DFT results

When Cs2MgH4 (space group I4/mmm) is calculated with r2SCAN0, the calculated smallest valence-to-conduction band gap at the same k-point is 5.252 eV. We ran MACE-MPA-0 (machine-learned potential) on Sm2Au2In (space group Cmmm) and found that its isotropic shear modulus μ (Hill approximation) is 28.33 GPa, its aggregate Young's modulus Y (VRH) is 74.02 GPa, its Hill-averaged Poisson ratio is 0.306, its longitudinal sound speed in the polycrystalline material is 3.081 km/s, its speed of sound (shear waves, polycrystal) is 1.628 km/s and its Debye temperature (elastic) is 184.9 K. When MgGeO3 (space group R3) (-2.4% biaxial strain in the (0001) plane) is calculated with r2SCAN meta-GGA (remark: doubtful), the harmonic average of the effective mass of holes over crystal directions is 2.151 m_e. When Ga2SiSe (space group I-42d) (+4.5% shear, axes [100] and [001]) is calculated with DFT (PBEsol), the median photon energy of the optical transitions is 3.338 eV, the strain energy per atom is 6.304 meV atom⁻¹ and the σ_shear is 1.956 GPa. When VTiS4 (space group P-3m1) (fixed HfVS4 cell) is calculated with r2SCAN+D3(BJ)-ATM, the density of states N(E) averaged over approximately E_F ± 0.2 eV is 0.294 states/eV per atom, the spin polarization near the Fermi level is 88.75 %, the maximum atom-resolved spin moment is 1.189 Bohr magnetons and the orbital magnetic moment μ_L of the most magnetic species is -0.017 Bohr magnetons. When S7O6F30 (space group R-3) is calculated with r2SCAN+rVV10, the volumetric mass density is 3.114 g/cm^3, the mean nearest-neighbor separation is 1.591 Å, the a-axis lattice constant is 8.158 Å, the c lattice constant is 24.71 Å and the average distance from the S site to its 6 nearest neighbors is 1.606 Å. When GaTlCl6 (space group C2) is calculated with DFT (PBEsol) (remark: doubtful: it includes the strain energy of another functional's geometry), the E_f is -0.98 eV per atom. When Mg2In2S3Te2 (space group P-3m1) is calculated with HSE06+D3(BJ), the calculated smallest valence-to-conduction band gap at the same k-point is 2.318 eV. We ran HSE06 hybrid DFT on CdGe2O2Cl2 (space group C2/m) (fixed CdSn2O2Cl2 cell) and found that its calculated smallest valence-to-conduction band gap at the same k-point is 3.471 eV. We ran HSE06+D3(BJ) on PtZr2S4Se2 (space group Cm) and found that its calculated bandgap is 1.48 eV. We ran rSCAN on AlMnLi2O4 (space group Pmn21) and found that its magnetic moment is 0.50 μ_B/atom. When NiMoNb2 (space group Fm-3m) is calculated with HSE06 hybrid DFT, the Hill-averaged Poisson ratio is 0.366, the longitudinal sound speed in the polycrystalline material is 5.725 km/s, the speed of sound (shear waves, polycrystal) is 2.628 km/s and the Debye temperature (elastic) is 353.9 K.